First-principles data

Task: estimate the r²SCAN+rVV10 result for Hg4SSe2Te(001) (I-42m) (outermost layer half a plane of Hg, subsurface 2 Se and, on the other side, outermost layer half a plane of Hg, subsurface TeS).
Answer: mean E_surf 0.25 J m-2 and directionally averaged mean tensile surface stress f 0.3 N/m

Q: What does r²SCAN+rVV10 give for the (100) surface of La4Sb3 (I-43d) (ending in half a plane of La over Sb and, on the other side, ending in half a plane of La over 2 Sb)?
A: The mean E_surf is 1.01 J m-2 and the directionally averaged mean tensile surface stress f is 0.3 N/m.

Q: What does r2SCAN give for B2PTa5(110) (I4/mcm) (outermost layer Ta2P2, subsurface 2 Ta and, on the other side, outermost layer 2 Ta, subsurface B)?
A: The mean E_surf is 3.30 J m-2 and the directionally averaged mean tensile surface stress f is 4.1 N/m.

Q: What does r2SCAN give for Al3Hf2Ir2NiSc(010) (Amm2) (outermost layer Al, subsurface Ir and, on the other side, outermost layer ScNiAl, subsurface Al)?
A: The mean E_surf is 2.07 J m-2 and the directionally averaged mean tensile surface stress f is 1.2 N/m.